Computed values

HSE06 on r2SCAN geometries predicts that an O atom (bonded to 2 In, 1 Ga and 1 Zn; 3.32 Å from the defect) at interstitial H (charge +1; as a hydroxyl; nearest metals In at 2.7 Å, In at 2.8 Å, Zn at 2.8 Å, Zn at 2.8 Å and Ga at 3.1 Å) in amorphous oxide with a metal composition of In:Ga:Zn = 2:1:3 (remark: such values missed their lab check; a learned potential made the glass; includes a lasting rearrangement of the glass) has a ¹⁷O NMR quadrupolar coupling parameter C_Q of -2.18 MHz. LAK on r2SCAN geometries gives an O atom (bonded to 2 In and 1 Ga; 3.79 Å from the defect) at interstitial H (charge +1; as a hydroxyl; nearest metals In at 2.5 Å, In at 2.7 Å, In at 2.7 Å, In at 2.8 Å and In at 2.9 Å) in amorphous In-Ga-O with In:Ga = 2:1 (remark: such values missed their lab check; a learned potential made the glass) a ¹⁷O NMR quadrupolar coupling parameter C_Q of 5.08 MHz. r²SCAN predicts that an O atom (bonded to 2 In and 2 Zn; 2.93 Å from the defect) at an O vacancy holding one H (charge +1; as H on metal; the missing O was bonded to 4 In; nearest metals In at 2.1 Å, In at 2.2 Å, In at 2.4 Å, In at 2.8 Å and Zn at 3.7 Å) in amorphous In-Zn-O with In:Zn = 2:1 (remark: such values missed their lab check; a learned potential made the glass; the structure isn't a minimum in HSE06) has a ¹⁷O NMR quadrupolar coupling parameter C_Q of 4.00 MHz and a quadrupolar asymmetry parameter η_Q of 0.41. LAK on r2SCAN geometries predicts that an O atom (bonded to 4 In at 2.17 to 2.42 Å) in amorphous In-Zn-O with In:Zn = 5:1 (pristine, quenched model 3) (remark: such values missed their lab check; a learned potential made the glass) has a ¹⁷O NMR quadrupolar coupling parameter C_Q of 2.42 MHz. r²SCAN gives an O atom (bonded to 1 Ga and 2 Zn; to 1 Ga and 3 Zn without the defect; 2.89 Å from the defect) at interstitial H (charge +1; as a hydroxyl; nearest metals Zn at 2.4 Å, Zn at 2.5 Å, Zn at 2.6 Å, Zn at 3.2 Å and Zn at 3.2 Å) in amorphous Ga-Zn oxide (Ga:Zn = 1:2) (remark: such values missed their lab check; a learned potential made the glass) a ¹⁷O NMR quadrupolar coupling parameter C_Q of 5.69 MHz and a quadrupolar asymmetry parameter η_Q of 0.65. r²SCAN predicts that an O atom (bonded to 4 Zn; 2.82 Å from the defect) at an O vacancy (charge 0; the missing O was bonded to 4 Zn; nearest metals Zn at 1.7 Å, Zn at 1.8 Å, Zn at 1.9 Å, Zn at 2.1 Å and Zn at 3.2 Å) in amorphous In-Zn-O with In:Zn = 1:5 (remark: such values missed their lab check; a learned potential made the glass; it may ionize in a larger cell; the sign means little, as η is near 1) has a ¹⁷O NMR quadrupolar coupling parameter C_Q of 2.21 MHz and a quadrupolar asymmetry parameter η_Q of 0.97. r2SCAN with semicore states gives an O atom (bonded to 2 In and 2 Ga at 1.86 to 2.47 Å) in amorphous In-Ga-O with In:Ga = 1:2 (pristine, quenched model 5) (remark: such values missed their lab check; a learned potential made the glass) a ¹⁷O NMR quadrupolar coupling parameter C_Q of 3.59 MHz. LAK on r2SCAN geometries gives an O atom (bonded to 3 Ga; 3.47 Å from the defect) at interstitial H (charge -1; as a hydroxyl; nearest metals Ga at 2.4 Å, Ga at 2.7 Å, In at 2.7 Å, Ga at 2.8 Å and In at 3.2 Å) in amorphous In-Ga-O with In:Ga = 1:5 (remark: such values missed their lab check; a learned potential made the glass; it may ionize in a larger cell; metals trap two of the electrons, and in HSE06 such forms are almost never as stable as charge +1) a ¹⁷O NMR quadrupolar coupling parameter C_Q of 5.97 MHz. LAK on r2SCAN geometries gives an O atom (bonded to 3 In and 1 Zn; 2.81 Å from the defect) at an O vacancy (charge 0; the missing O was bonded to 2 In, 1 Ga and 1 Zn; nearest metals Ga at 1.4 Å, In at 2.0 Å, In at 2.2 Å, Zn at 2.6 Å and Ga at 3.2 Å) in amorphous oxide with a metal composition of In:Ga:Zn = 3:1:1 (remark: such values missed their lab check; a learned potential made the glass; it may ionize in a larger cell) a ¹⁷O NMR quadrupolar coupling parameter C_Q of -2.22 MHz. LAK on r2SCAN geometries predicts that an O atom (bonded to 1 In, 1 Ga and 1 Zn; 3.46 Å from the defect) at an O vacancy (charge 0; the missing O was bonded to 1 In, 1 Ga and 1 Zn; nearest metals Zn at 1.5 Å, In at 1.6 Å, Ga at 2.6 Å, Ga at 3.3 Å and In at 3.7 Å) in InGaZnO4 (amorphous, quench rate = 3 K/ps) (remark: such values missed their lab check; a learned potential made the glass) has a ¹⁷O NMR quadrupolar coupling parameter C_Q of 5.40 MHz. r2SCAN with semicore states gives an O atom (bonded to 3 Ga at 1.86 to 1.95 Å) (the lower in coupling of 2 such) in amorphous Ga-Zn-O with Ga:Zn = 2:1 (pristine, quenched model 5) (remark: such values missed their lab check; a learned potential made the glass) a ¹⁷O NMR quadrupolar coupling parameter C_Q of 4.86 MHz. LAK on r2SCAN geometries gives an O atom (bonded to 1 Ga and 2 Zn at 1.90 to 1.91 Å) in amorphous Ga-Zn-O with Ga:Zn = 1:1 (pristine, quenched model 8) (remark: such values missed their lab check; a learned potential made the glass) a ¹⁷O NMR quadrupolar coupling parameter C_Q of 4.00 MHz.